First-principles data

Within CHGNet 0.3.0 (machine-learned potential), rutile-type silica (+2.4% shear deformation between [001] and [100]) is found to have a strain energy of 2.780 meV per atom and a shear component of the stress tensor of 4.519 GPa.
Within PET-OMat-S (machine-learned potential), Hf₄ZrTa₅Si₆ in P3, no. 143 (biaxially strained by +2.4% in the (0001) plane) is found to have a strain energy of 20.87 meV per atom and a mean in-plane stress (negative in compression) of 7.654 GPa.
AlB2-type YB2 in P6/mmm (+2.4% biaxial strain in the (0001) plane, other dimensions held) was studied in PET-OMat-S (machine-learned potential), where its strain energy equals 15.31 meV per atom and its mean in-plane stress (negative in compression) equals 8.231 GPa.
CoNiSi4 in R-3m (+1.5% uniaxial strain along [11-20]) was studied in DFT (PBEsol) (remark: doubtful: it includes the strain energy of another functional's geometry), where its strain energy equals 4.493 meV per atom.
beta-silicon nitride in P6₃/m, no. 176 ((0001)-plane biaxial strain: +2.4%, cell clamped out of plane) was studied in non-SCC DFTB (tight binding), where its strain energy equals 25.43 meV per atom and its mean in-plane stress (negative in compression) equals 15.12 GPa.
CeZn₅ in P6/mmm, no. 191 ((112̄0)-plane biaxial strain: +2.4%, cell clamped out of plane) was studied in PET-OMat-S (machine-learned potential), where its strain energy equals 9.873 meV per atom and its mean in-plane stress (negative in compression) equals 3.441 GPa.
silver bismuth tetraiodide in Imma, no. 74 (+1.5% shear deformation between [100] and [001]) was studied in r2SCAN meta-GGA, where its strain energy equals 0.176 meV per atom and its shear component of the stress tensor equals 0.095 GPa.
TiTaSi₄ in F222, no. 22 (biaxially strained by -1.5% in the (001) plane) was studied in SevenNet-l3i5 (machine-learned potential), where its strain energy equals 5.770 meV per atom and its mean in-plane stress (negative in compression) equals -4.306 GPa.
Within MACE-MPA-0+D3(BJ) (machine-learned potential), Ga₂TeSe in R3m, no. 160 (biaxially strained by -0.75% in the (0001) plane) is found to have a strain energy of 0.798 meV per atom and a mean in-plane stress (negative in compression) of -0.638 GPa.
ZnGeN2 in R3m (-0.8% biaxial strain in the (0001) plane) was studied in PW91, where its strain energy equals 1.650 meV per atom and its mean in-plane stress (negative in compression) equals -2.758 GPa.
SiGe in P6̄m2, no. 187 (-1% uniaxial deformation along [112̄0]) was studied in GFN1-xTB (tight binding), where its strain energy equals 0.797 meV per atom and its uniaxial stress σ (positive in tension) equals -1.123 GPa.
A sheet of NbWTe₄ (+2% in-plane biaxial strain) was studied in DFT (PBE), where its strain energy equals 7.077 meV per atom and its mean normal membrane stress (tension positive) equals 1.449 N/m.
Within PET-MAD-S 1.6 (machine-learned potential), Hf₂Zr₂Si₃Ge in Pm, no. 6 (biaxially strained by -1.2% in the (001) plane) is found to have a strain energy of 3.567 meV per atom and a mean in-plane stress (negative in compression) of -2.836 GPa.
Within PET-OMAD-S (machine-learned potential), Al3PAsSb in P3m1 (+0.75% shear strain between [0001] and [11-20]) is found to have a strain energy of 0.127 meV per atom and a shear component of the stress tensor of 0.227 GPa.
Ga₃AlO₆ in Cm, no. 8 (+2% uniaxial deformation along [010]) was studied in GFN1-xTB (tight binding), where its strain energy equals 2.276 meV per atom and its uniaxial stress σ (positive in tension) equals 3.252 GPa.
Within DFT (PBEsol), SmCo2Al3 in P6/mmm (+0.5% biaxial strain in the (0001) plane) (remark: doubtful: the reference from which the result counts may be unsound) is found to have a strain energy of -1.164 meV per atom.
TiMo in C2/m, no. 12 (+0.75% uniaxial deformation along [001]) was studied in EAM (force field), where its strain energy equals 0.353 meV per atom and its uniaxial stress σ (positive in tension) equals 0.898 GPa.
Within PBE+D3(BJ), TiSnS₄ in P3m1, no. 156 (biaxially strained by +2% in the (0001) plane) is found to have a strain energy of 7.601 meV per atom and a mean in-plane stress (negative in compression) of 2.976 GPa.
Within PET-OMat-S (machine-learned potential), Rh₂NiCu in Cm, no. 8 (-1.5% uniaxial deformation along [100]) is found to have a strain energy of 1.611 meV per atom and a uniaxial stress σ (positive in tension) of -2.685 GPa.
Within DFT (PBEsol), Sn₂Si₄C₃Ge₃ in Cm, no. 8 (biaxially strained by +1.2% in the (010) plane) is found to have a strain energy of 3.443 meV per atom and a mean in-plane stress (negative in compression) of 2.449 GPa.
PbSnSe2 in R-3m (+1.2% uniaxial strain along [11-20]) was studied in PET-OMat-S (machine-learned potential), where its strain energy equals 0.504 meV per atom and its uniaxial stress σ (positive in tension) equals 0.486 GPa.
Within MACE-MPA-0 (machine-learned potential), CaLa2HfZn4 in R-3m (+1% uniaxial strain along [0001]) is found to have a strain energy of 0.562 meV per atom and a uniaxial stress σ (positive in tension) of 0.745 GPa.
Sr₂TiSnO₆ in P4/mmm, no. 123 ([100] axis strained by +1%, remaining dimensions unchanged) was studied in DFT (PBEsol), where its strain energy equals 1.027 meV per atom and its uniaxial stress σ (positive in tension) equals 2.977 GPa.
InGa₃As₂Sb₂ in P3m1, no. 156 ((0001)-plane biaxial strain: +2.4%, cell clamped out of plane) was studied in PET-MAD-S 1.6 (machine-learned potential), where its strain energy equals 11.54 meV per atom and its mean in-plane stress (negative in compression) equals 2.692 GPa.